Simulation summary

| Compound | Space group | measured | Method | K$_{0}$ [GPa] |
|---|---|---|---|---|
| VTa3NbC5 | R3m | - | PET-OMat-S (machine-learned potential) | 302 |
| Na | Im-3m | bulk modulus = 6.8 GPa (bcc, 298 K) | AM05 | 8 |
| Sn3SiO8 | P3 | - | rigid-ion Morse (force field) | 50 |
| ScTi2N2 | Immm | - | PET-MAD-S 1.6 (machine-learned potential) | 171 |
| tetragonal Zr$_{4}$GaSi | #97 | - | PBEsol | 124 |
| rhombohedral MgNi$_{6}$Ga$_{8}$ | #148 | - | PBEsol | 133 |
| orthorhombic SiSO | #24 | - | WC | 35 |
| Zn4SnPbGe2As8 | C2 | - | PET-MAD-S 1.6+D3(BJ) (machine-learned potential) | 63 |
| orthorhombic Ba$_{2}$MgP$_{2}$ | #36 | - | PET-OMat-S (machine-learned potential) | 36 |
| tetragonal PdPt$_{2}$Si$_{2}$ | #127 | - | r2SCAN | 209 |
| monoclinic Sr$_{6}$IrRhC$_{6}$P$_{4}$N$_{2}$ | #6 | - | PET-OMat-S (machine-learned potential) | 31 |
| FePd6Au5 | Cmmm | - | SevenNet-0 (machine-learned potential) | 152 |